Calculations on the (311) surface of K4SnO (space group F-43m) with PET-MAD, on structures that it relaxed and DFT didn't (remark: on the second side of (311), N next to K, H to K and O) yield a dissociation barrier of adsorbed NH3 (MLIP, on MLIP-relaxed structures) of 0.01 eV and an ETS for NH3 dissociation (relaxed and evaluated with an ML potential) of -0.63 eV.